Simulation summary

We ran PBEsol ΔSCF on r2SCAN+rVV10 geometries on an O atom (bonded to Ru, and to Pt of the surface; one of 3 alike) of intact adsorbed RuO4 on pristine platinum (111) substrate (coverage 0.94 × 10¹⁴ cm⁻²) (remark: its lab check passed, but had no case like this) and found that its core-level O 1s binding energy (from the Fermi level, calibrated to one measured line) is 530.00 eV. We ran HSE06 ΔSCF on r2SCAN+rVV10 geometries on a surface O atom (bonded to Ga, and to Hf of the adsorbate; 0.6 Å below the adsorbate-free surface's top heavy atom) beside the adsorbed product of the step O-H* + O-Hf(NMe2)3* → (O)2Hf(NMe2)2* + HNMe2 (earlier: Hf(NMe2)4 binds at O-H and loses NMe2 as HNMe2) on amorphous InGaZnO4 with 6.9 OH per nm² (coverage 0.86 per nm²) (remark: its lab check passed, but had no case like this; one small patch, and a learned potential made the glass; the surface is metastable, as it has a lower form; the product may have lower forms) and found that its core-level O 1s binding energy (from the vacuum level of the adsorbate-free surface, calibrated to one measured line) is 534.34 eV and its core-level O 1s binding-energy shift (relative to the substrate's own line) is -0.20 eV. When a surface O atom (bonded to 5 Mg, and to Si of the adsorbate; 0.1 Å above the adsorbate-free surface's top heavy atom) beside intact adsorbed SiH3(NMe2) on bare MgO(100) (coverage 0.71 per nm²) is calculated with HSE06 ΔSCF on r2SCAN+rVV10 geometries (remark: its lab check passed, but had no case like this), the core-level O 1s binding energy (from the vacuum level of the adsorbate-free surface, calibrated to one measured line) is 535.24 eV and the core-level O 1s binding-energy shift (relative to the substrate's own line) is 1.55 eV. We ran PBEsol ΔSCF on r2SCAN+rVV10 geometries on an O atom (in HO2; bonded to O, and to Ga of the surface) of reacted H2O2 (split into HO2 (on Ga) and H (on N)) on pristine GaN (10-10) facet (coverage 1.01 × 10¹⁴ cm⁻²) (remark: its lab check passed, but had no case like this; other products may be lower; less sure, as electrons probably drifted into a level that the hole pulls down) and found that its core-level O 1s binding energy (from the vacuum level of the adsorbate-free surface, calibrated to one measured line) is 536.82 eV. When an O atom (in ClMoO2; bonded to Mo) of reacted MoO2Cl2 (split into ClMoO2 (on Ga and O) and Cl (on Ga)) on bare (010) face of beta-Ga<sub>2</sub>O<sub>3</sub> (coverage 0.73 × 10¹⁴ cm⁻²) is calculated with r2SCAN ΔSCF on r2SCAN+rVV10 geometries (remark: its lab check passed, but had no case like this; the surface is metastable, as it has a lower form; other products may be lower; less sure, as electrons probably drifted into a level that the hole pulls down), the core-level O 1s binding energy (from the vacuum level of the adsorbate-free surface, calibrated to one measured line) is 536.84 eV, the core-level O 1s binding-energy shift (relative to the substrate's own line) is 0.50 eV and the final-state (screening) part of the O 1s shift (relative to the substrate's own line) is -0.54 eV. When an O atom (in CH3AlClO3; bonded to O and C; accepting an H bond from O) of the adsorbed product of the step O-AlMeCl* + O3 → O-AlCl(CH2-OOOH)* (earlier: AlMe2Cl monomer binds at O-H and loses Me as CH4) on hydroxylated α-Al2O3(0001), with 15.3 bridging OH per nm² (coverage 0.73 per nm²) is calculated with PBEsol ΔSCF on r2SCAN+rVV10 geometries (remark: its lab check passed, but had no case like this; the product may have lower forms), the core-level O 1s binding energy (from the vacuum level of the adsorbate-free surface, calibrated to one measured line) is 537.68 eV and the core-level O 1s binding-energy shift (relative to the substrate's own line) is 3.34 eV. When an O atom (in HMnO; bonded to H and Mn; accepting an H bond from O) of the adsorbed product of the step O-Mn(EtCp)* + H2O → O-Mn(OH)* + EtCpH (earlier: Mn(EtCp)2 binds at O-H and loses EtCp as EtCpH) on α-cristobalite SiO<sub>2</sub> (101) with silanol number α<sub>OH</sub> = 4.9 nm⁻² (single silanols) (coverage 0.61 × 10¹⁴ cm⁻²) is calculated with HSE06 ΔSCF on r2SCAN+rVV10 geometries (remark: its lab check passed, but had no case like this; the product may have lower forms), the core-level O 1s binding energy (from the vacuum level of the adsorbate-free surface, calibrated to one measured line) is 537.54 eV and the core-level O 1s binding-energy shift (relative to the substrate's own line) is -0.42 eV. When a surface O atom (bonded to H and 2 La, and to Ta of the adsorbate; donating an H bond to O; 0.1 Å below the adsorbate-free surface's top heavy atom) beside the adsorbed product of the step O-H* + O-Ta(NMe2)4* → (O)2Ta(NMe2)3* + HNMe2 (earlier: Ta(NMe2)5 binds at O-H and loses NMe2 as HNMe2) on hydroxylated hexagonal La<sub>2</sub>O<sub>3</sub>(0001) (10.0 OH/nm²) (coverage 0.83 × 10¹⁴ cm⁻²) is calculated with PBEsol ΔSCF on r2SCAN+rVV10 geometries (remark: its lab check passed, but had no case like this; one of several forms of this termination; the surface is metastable, as it has a lower form; the product may have lower forms; a little less sure, as it converged slowly), the core-level O 1s binding energy (from the vacuum level of the adsorbate-free surface, calibrated to one measured line) is 534.70 eV.